L12 NiPt3 [Pm-3m] | SevenNet-0 (machine-learned potential) (remark: not the ground state) | ΔH_mix from the Fm3̄m end members Ni and Pt: -61.17 meV/atom
L12 PtNi₃ [Pm3̄m, #221] | LAK (remark: doubtful: it includes the strain energy of another functional's geometry) | ΔH_mix from the Fm3̄m end members Ni and Pt: -139.2 meV/atom